compound & symmetry & functional & magnetic moment [μ_B/atom] \\
\hline
YRu$_2$CP & Cmcm & r2SCAN & 0.00 \\
Ba3Sr3Sb2N2 & P63/mmc & r2SCAN & 0.00 \\
LuInO$_3$ & R$\bar{3}$ & r2SCAN & 0.00 \\
Mg$_2$HgTe$_3$ & Imm2 & HSEsol & 0.00 \\